Calculated properties

Compound & Symmetry & Case & Functional & Remark & Result \\
\hline
amorphous In-Ga oxide (In:Ga = 1:2) & - & O atom (bonded to 2 In and 1 Ga; 2.00 Å from the defect) at an O vacancy (charge 0; the missing O was bonded to 2 In and 1 Ga; nearest metals Ga at 1.4 Å, In at 2.1 Å, In at 2.5 Å, Ga at 2.9 Å and Ga at 3.3 Å) & r2SCAN & such values missed their lab check; a learned potential made the glass & C_Q(¹⁷O) 5.49 MHz; EFG asymmetry parameter η 0.34 \\
Pt2Al3 & P-3m1 & free-standing 3.11 nm thick (0001) film, 30 atomic layers, both faces Al-terminated and cut 0.97 Å above the next Pt layer & r2SCAN & - & relaxed interlayer spacing d_1,2 (layers numbered from the top) 0.825 angstrom; relaxed interlayer spacing d_2,3 (layers numbered from the top) 0.812 angstrom; relaxed interlayer spacing d_3,4 (layers numbered from the top) 0.983 angstrom \\
α-Ga2O3 (R-3c) doped with Ce on 6.25% of the Ga sites (2.6×10²¹ cm⁻³) & - & neutral dopants in a periodic supercell, undoped r2SCAN lattice parameters, without SOC & LAK on r²SCAN geometries & not checked against measurements; dopant states pin the Fermi level, so the carrier count is an estimate & percentage contribution of cerium to the conduction band minimum (CBM) 5.0 %; CBM exchange splitting ΔEex (minority − majority) 0.024 eV \\
O vacancy near the interface of nitrided SiO2 on Si0.75Ge0.25(110) strained to Si & - & d = 3.4 Å from interface 1 into a-SiO2, local coordination 2 × Si & HISS & one site in one model; the same calculation in HSE06 missed its lab check & effective correlation energy U_eff at charge state +1 -1.50 eV \\
gas-phase VOCl3 + (CH3)2NNH2 ⟶ VO(CH3N(CH3)NH)Cl2 + HCl & - & - & transition-state theory with Eckart tunneling on ωB97M-V//ωB97X-D3(BJ) & this method missed its lab check on rates; overstated, as the saddle lies below the reactants & log10 of the per-collision reaction probability at 100 °C in the high-pressure limit -5.2; log10 of the per-collision reaction probability at 200 °C in the high-pressure limit -5.5; log10 of the per-collision reaction probability at 300 °C in the high-pressure limit -5.7; log10 of the per-collision reaction probability at 400 °C in the high-pressure limit -5.8 \\
amorphous In-Ga-O with In:Ga = 1:5 & - & Ga atom (bonded to 4 O; to 5 O without the defect; 3.46 Å from the defect) at an O vacancy with one H 3.0 Å away (charge -1; as H on metal; the missing O was bonded to 3 Ga; the metals nearest to the vacant site are Ga at 1.4 Å, Ga at 1.7 Å, Ga at 2.2 Å, Ga at 3.5 Å and Ga at 3.5 Å) & HSE06 on r²SCAN geometries & such values missed their lab check; a learned potential made the glass; metals trap two of the electrons, and in HSE06 such forms are almost never as stable as charge +1; includes a lasting rearrangement of the glass & ⁷¹Ga quadrupolar coupling constant C_Q -19.2 MHz \\
reaction of Si(OCH3)4 with CH3SH to form Si(OCH3)3(SCH3) and CH3OH in the gas phase & - & - & PW6B95-D3(BJ)//ωB97X-D3(BJ) & - & molar reaction enthalpy ΔrH at T = 298 K 55.2 kJ mol⁻¹ \\
In on Al's site near the interface of Al2O3 on As-terminated In0.5Ga0.5As(001) & - & 1.3 Å into the amorphous Al2O3 from interface 1, the upper As-terminated (001) face of In0.5Ga0.5As against Al2O3, at a site bonded to 4 O, Fermi level at the VBM of In0.5Ga0.5As, against tetragonal In and fcc Al & r2SCAN & one site in one model; not checked against measurements & defect formation energy in charge state 0 2.81 eV \\
OH-terminated SiO2(101) (α-cristobalite, single silanols, 4.9 OH nm⁻²) & - & etch step (*O)3SiF + HF(g) + H2O(g) → (*O)2SiF2 + *OH + H2O(g) (HF breaking the Si-O back bond, with H2O as the proton's relay; biaxially strained by -4%), A_cell = 1.50 nm² & transition-state theory on HSE06-D3(BJ)//r²SCAN+rVV10 & r2SCAN+rVV10 missed its lab check on barriers & log10 of the rate constant in s⁻¹ for reaction from the adsorbed state at 25 °C -13.0; log10 of the rate constant in s⁻¹ for reaction from the adsorbed state at 250 °C -2.3; log10 of the rate constant in s⁻¹ for reaction from the adsorbed state at 600 °C 3.4 \\
monoclinic HfO2 & - & O self-interstitial adjacent to substitutional Ti on the Hf site, q = -1, S = 1/2, approximately C1 symmetry & DD-PBE0 on HSE06 geometries & this charge is never the stable one & total hafnium spin population -0.04 electrons; total oxygen spin population 1.04 electrons; total titanium spin population 0.00 electrons \\
HfZrO4 & Pc & Al on Zr's site next to Al on Zr's site, polar orthorhombic phase, Hf and Zr in alternate (001) planes, charge -1, spin 1/2, about C1 symmetry, nucleus: Hf with 7 O at 2.06 to 2.33 Å, 3.48 Å from the atom with the most spin & DD-PBE0 on HSE06 geometries & this charge is never the stable one; the isotropic part lacks core polarization & isotropic component of the ¹⁷⁷Hf hyperfine tensor -4.73 MHz; axial part (A∥ − A_iso)/2 of the ¹⁷⁷Hf hyperfine tensor 0.29 MHz \\
tetragonal rutile SnO2 & - & substitutional Mg on the Sn site & DD-RSH-CAM & this charge state isn't settled & Mg displacement from the ideal lattice site, charge state +1 0.19 angstrom; shortest Mg–O separation, defect charge 0 2.08 angstrom; Mg displacement from the ideal lattice site, charge state 0 0.02 angstrom \\
Si substituted at the Ta position in non-crystalline TaB2 & - & averaged over sites & RPBE on r²SCAN geometries & not checked against measurements; a learned potential made the glass & E_f of the substitutional defect relative to bulk Si and bulk Ta 2.89 eV \\
amorphous CaMgSi2O6 & - & one H2O molecule, at one cell's bottleneck, in a ring of 4 Ca, 1 Si and 5 O atoms, centred 1.83 Å from the nearest atom of the undisturbed glass, closest contact H to O 1.47 Å & rev-vdW-DF2 on r²SCAN+rVV10 geometries & not checked against measurements; a learned potential made the glass; bonds of the glass change; for the intact gas, which may also react with the glass & activation energy for permeation, from the gas phase to the top of the easiest path through the glass 0.51 eV; diffusion energy barrier ΔE_diff (top of the easiest pathway through the glass, with the lowest-energy site as zero) 1.35 eV \\
gaseous Hf(MeCp)2 & - & name: bis(methylcyclopentadienyl)hafnium & binary-encounter-Bethe (BEB) theory on G0W0 levels//ωB97X-D3(BJ) & not checked against measurements; a ground state's spin is unsure & Maxwellian electron-impact ionization rate coefficient at Te = 2 eV 5.2e-15 m³/s; Maxwellian electron-impact ionization rate coefficient at Te = 3 eV 2.1e-14 m³/s; Maxwellian electron-impact ionization rate coefficient at Te = 5 eV 8.4e-14 m³/s; Maxwellian electron-impact ionization rate coefficient at Te = 10 eV 3.2e-13 m³/s \\
gas-phase ligand exchange Ni(Me-amd)2 + AlH3 → NiH(Me-amd) + AlH2(Me-amd) & - & Me-amd: N,N'-dimethylacetamidinate & PW6B95-D3(BJ)//ωB97X-D3(BJ) & not checked against measurements & enthalpy change from the isolated reactants to the transition state of step 2 of 2 on the S = 1 surface at 298 K -158.8 kJ mol⁻¹ \\
initially bare tetragonal SrTiO3(001), SrO-ended, after adsorbing 9.9 HBr per nm² & - & 1.21 nm² cell & r²SCAN+rVV10 & a lower structure may exist; a rebuilt layer, which a real surface needn't reach & mean Bader charge before modification of surface O bonded to 1 H of the added atoms -1.37 e; average Bader charge on surface O atoms with 1 added H, after surface modification -1.30 e; mean length of the intact back bonds to Sr, Ti before the modification (surface O bonded to 1 H of the added atoms) 2.359 Å; mean length of the intact back bonds to Sr, Ti after the modification (surface O bonded to 1 H of the added atoms) 2.376 Å \\
AlMo3 & Pm-3n & Cr3Si-type, uniaxial tension along [100], other stress components relaxed & r2SCAN & past the first instability in r2SCAN & true stress at 20% elongation 39.6 GPa; true stress at 22.5% elongation 40.4 GPa; true stress at 25% elongation 40.8 GPa; true stress at 27.5% elongation 41.0 GPa; true stress at 30% elongation 40.7 GPa; true stress at 32.5% elongation 40.2 GPa \\
amorphous In-Ga-Zn-O (In:Ga:Zn = 10:1:1) & - & O atom (bonded to 3 In; 3.99 Å from the defect) at interstitial H (charge +1; as a hydroxyl; nearest metals In at 2.5 Å, In at 2.6 Å, In at 2.6 Å, In at 2.8 Å and In at 3.1 Å) & r2SCAN & such values missed their lab check; a learned potential made the glass; includes a lasting rearrangement of the glass & C_Q(¹⁷O) 3.15 MHz; EFG asymmetry parameter η 0.44 \\
NH3-assisted hydrolysis of the Si–N bond in the silicon nitride cluster model Si(NH2)2(OH)-NH2 in aqueous solution & - & 3 more waters included explicitly, 1 mol dm⁻³ etchant, proceeds directly with no adduct & PBE0-D3(BJ)/SMD//B3LYP-D4 & this method missed its lab check & Gibbs free energy of association of the separated reactants into the reactant complex at 25 °C 8.4 kJ mol⁻¹; relative free energy of the TS (Si-O formation, Si-N cleavage and H transfer, separated reactants = 0, 25 °C) 55.4 kJ mol⁻¹; ΔG(separated reactants → product complex) at 25 °C -43.5 kJ mol⁻¹ \\
aqueous cleavage of the Si-Si bond of SiF-Si at a corner of a ten-atom cage cut from silicon and capped with H, as on a (111) face (a cluster model of silicon) by water (helped by H3PO4) & - & extra explicit waters: 3, etchant: 1 M, mechanism: associative & r²SCAN-D4/SMD//B3LYP-D4 & this method missed its lab check & Gibbs free energy of association of the separated reactants into the reactant complex at 25 °C 27.2 kJ mol⁻¹; Gibbs free energy of the first transition state (Si-O bond formation) relative to the separated reactants at 25 °C 87.5 kJ mol⁻¹; G(adduct intermediate) − G(separated reactants) at 25 °C 72.0 kJ mol⁻¹; ΔG(TS2) vs. separated reactants (Si–Si cleavage, 2 H transfers, 25 °C) 104.6 kJ mol⁻¹; ΔG(separated reactants → product complex) at 25 °C -47.7 kJ mol⁻¹ \\
clean GaN(10-10) surface & - & surface N atom (bonded to 3 Ga, and to Al of the adsorbate; level with the adsorbate-free surface's top heavy atom; one of 2 alike) beside intact adsorbed AlCl3, coverage 1.01 × 10¹⁴ cm⁻² & r²SCAN ΔSCF on r²SCAN+rVV10 geometries & its lab check passed, but had no case like this; at best metastable, as a reacted form is lower & N 1s core-level binding energy (CLBE, from the surface's pre-adsorption vacuum level, aligned to one measured peak) 401.79 eV; N 1s core-level shift with respect to the substrate line 0.00 eV; N 1s BE shift from the substrate line (initial-state part only) -0.14 eV; final-state component of the N 1s CLS (referenced to the substrate line) 0.14 eV \\
Al & Fm-3m & Cu-S complex (substitutional Cu and off-center substitutional S on two Al sites), 4.10 Å pair in a 108-site cell, parent sites 4.88 Å apart, 2 host atoms common to both first shells, S–Al coordination number 3 & PBEsol on rescaled r²SCAN geometries & the same calculation in r2SCAN missed its lab check on indium's pairs in Cu and Ag; may include binding to the vacancy beside S; may not be converged with the k-mesh & E_bind (> 0 attractive, < 0 repulsive) 0.019 eV \\
XeF2 on bare C-type (bixbyite) Y2O3(111) & - & coverage 0.52 per nm², reacted: split into Xe (on Y) and 2 × F (on Y), 2 Xe-F bonds opened & HSE06-D3//r²SCAN+rVV10 & not checked against measurements; other products may be lower & reactive adsorption energy relative to the gas-phase molecule (negative = exothermic) -3.59 eV \\
ZnO & P6_3mc & WZ, isotropic in-plane tensile strain in (0001), out-of-plane σzz = 0 & HSE06 on r²SCAN geometries & on a coarse k-mesh that may miss the band edges & band gap at the r2SCAN maximum stress 2.50 eV \\
(-111) surface of β-ZrF4 & - & ligand transfer F* + Zn(CH3)2 → CH3* + ZnF(CH3), which hands CH3 to a top Zr atom (originally bonded to 6 F), 1.80 nm² slab cell & HSE06-D3(BJ)//r²SCAN+rVV10 & r2SCAN+rVV10 missed its lab check on barriers & forward activation barrier starting from the adsorbed reactant 0.75 eV; saddle-point energy relative to the separated reactants 0.18 eV; reverse barrier from the adsorbed products 0.01 eV; overall barrier height with desorption, max(Ej − Ei) for state j after state i 1.88 eV \\
polar tetragonal (P4mm) PbTiO3(001) slab between the (001) faces of two short-circuited iridium electrodes & - & thickness 16 cation planes, TiO2 at the lower interface and PbO at the upper, fcc Ir at the film's in-plane lattice constant, abrupt interfaces, one domain, P↓ pointing away from the top interface & r²SCAN+rVV10 & not checked against measurements; carriers spilled into the film in r2SCAN+rVV10, so barriers and fields reflect a pinned band edge, not the interface & out-of-plane polarization of the mid-film structure, evaluated at zero field 70.1 μC/cm²; electric flux density D at mid-thickness of the film 67.7 μC/cm² \\
aq. HO2⁻ oxidation of Si(SiH3)F2-SiH3 (Si-Si bond, Si cluster model) & - & with 2 extra water molecules treated explicitly, 1 mol L⁻¹ etchant, oxidation via a multistep mechanism & LC-ωPBE-D3(BJ)/SMD//B3LYP-D4 & this method missed its lab check; the change with temperature is unreliable & log10 of the pseudo-first-order Eyring rate constant per bond in s⁻¹ at 80 °C and 1 mol/L etchant 6.8 \\
amorphous In-Zn-O with In:Zn = 1:3 & - & O atom (bonded to 2 In and 2 Zn; 3.28 Å from the defect) at an O vacancy with one H 2.2 Å away (charge -1; as H on metal; the missing O was bonded to 1 In and 3 Zn; the metals nearest to the vacant site are Zn at 1.6 Å, In at 1.9 Å, Zn at 2.1 Å, Zn at 2.2 Å and Zn at 3.2 Å) & r2SCAN & such values missed their lab check; a learned potential made the glass; the structure isn't a minimum in HSE06; it may ionize in a larger cell; metals trap two of the electrons, and in HSE06 such forms are almost never as stable as charge +1 & C_Q(¹⁷O) 2.34 MHz; EFG asymmetry parameter η 0.85 \\
near-surface O out-diffusion in Rh(111) & - & 5.3 at./nm² of adsorbed O (3 per simulation cell), weakest-bound atom migrating from the deeper (2.15–4.3 Å) to the shallower (≤ 2.15 Å) subsurface region, most stable site in each, others as surface spectators & rev-vdW-DF2 & not checked against measurements; not the effective barrier, as the route passes a lower minimum that would trap the atom & ETS − EIS without zero-point energy 1.61 eV \\
amorphous In-Ga-Zn-O (In:Ga:Zn = 1:2:1) & - & O atom (bonded to 1 Ga and 2 Zn; 3.04 Å from the defect) at an O vacancy holding one H (charge +1; as H on metal; the missing O was bonded to 1 In and 2 Ga; nearest metals Ga at 1.7 Å, In at 2.7 Å, Ga at 2.9 Å, Ga at 3.0 Å and Zn at 3.1 Å) & r2SCAN & such values missed their lab check; a learned potential made the glass & C_Q(¹⁷O) 5.08 MHz; EFG asymmetry parameter η 0.58 \\
the reaction MoO2I2* → MoO2I* + I* on Mo(110) precovered with 14.3 Al per nm² & - & 1.12 nm² cell & optB88-vdW//rev-vdW-DF2 & the same calculation in rev-vdW-DF2 missed its lab check on clean surfaces' barriers; it may split as it lands & activation energy from the adsorbed reactant 0.38 eV \\